With DFT-r2SCAN, we obtain for ordered Ti3In0.5Ga0.5 (space group Pm-3) an ωp of 2.07 eV, a r.m.s. Fermi speed of 1.59 ×10⁵ m/s and an electrical resistivity times electron MFP of 20.6 ×10⁻¹⁶ Ω m².
Calculations on La8P3OS4 (space group R-3m) with r²SCAN+rVV10 yield an ωp of 3.53 eV, a r.m.s. Fermi speed of 5.38 ×10⁵ m/s, an electrical resistivity times electron MFP of 22.6 ×10⁻¹⁶ Ω m², a minimum plasma frequency of 3.32 eV, an ωp,max of 3.63 eV and a ρλ product along the best axis of 21.8 ×10⁻¹⁶ Ω m².
With DFT-r2SCAN, we obtain for Nb3Mn2Ga3 (space group Immm) an ωp of 2.64 eV, a r.m.s. Fermi speed of 2.82 ×10⁵ m/s, an electrical resistivity times electron MFP of 21.4 ×10⁻¹⁶ Ω m², a minimum plasma frequency of 1.40 eV, an ωp,max of 3.43 eV and a ρλ product along the best axis of 13.1 ×10⁻¹⁶ Ω m².
With DFT-r2SCAN, we obtain for TiRuSb (space group Pnma) an ωp of 2.68 eV, a r.m.s. Fermi speed of 2.68 ×10⁵ m/s, an electrical resistivity times electron MFP of 20.1 ×10⁻¹⁶ Ω m², a minimum plasma frequency of 2.54 eV, an ωp,max of 2.83 eV and a ρλ product along the best axis of 19.7 ×10⁻¹⁶ Ω m².
Calculations on ScCuSn2 (space group Cmcm) with DFT-r2SCAN yield an ωp of 3.80 eV, a r.m.s. Fermi speed of 5.66 ×10⁵ m/s, an electrical resistivity times electron MFP of 20.6 ×10⁻¹⁶ Ω m², a minimum plasma frequency of 2.76 eV, an ωp,max of 4.95 eV and a ρλ product along the best axis of 13.1 ×10⁻¹⁶ Ω m².
Calculations on MgInGa6 (space group P4/mmm) with DFT-r2SCAN yield an ωp of 8.79 eV, a r.m.s. Fermi speed of 12.2 ×10⁵ m/s, an electrical resistivity times electron MFP of 8.30 ×10⁻¹⁶ Ω m², a minimum plasma frequency of 8.37 eV, an ωp,max of 9.00 eV and a ρλ product along the best axis of 7.95 ×10⁻¹⁶ Ω m².
With DFT-r2SCAN, we obtain for LaYZn2Ge2 (space group P63/mmc) an ωp of 2.29 eV, a r.m.s. Fermi speed of 3.25 ×10⁵ m/s, an electrical resistivity times electron MFP of 33.5 ×10⁻¹⁶ Ω m², a minimum plasma frequency of 1.84 eV, an ωp,max of 2.49 eV and a ρλ product along the best axis of 28.1 ×10⁻¹⁶ Ω m².
Calculations on NiAu5Zn4 (space group P4/mmm) with DFT-r2SCAN yield an ωp of 7.49 eV, a r.m.s. Fermi speed of 10.1 ×10⁵ m/s, an electrical resistivity times electron MFP of 9.31 ×10⁻¹⁶ Ω m², a minimum plasma frequency of 7.16 eV, an ωp,max of 7.65 eV and a ρλ product along the best axis of 8.68 ×10⁻¹⁶ Ω m².